- AuCsTe [R-3]: r2SCAN+rVV10 density 6.00 g/cm³, energy above competing phases 127 meV/atom, cohesive energy 3.01 eV/atom
- vanadium pentoxide (V2O5) [Fdd2]: PBEsol density 2.06 g/cm³, energy above competing phases 34 meV/atom; vs measured: V2O5 (orthorhombic, Pmmn): density = 3.35 g/cm³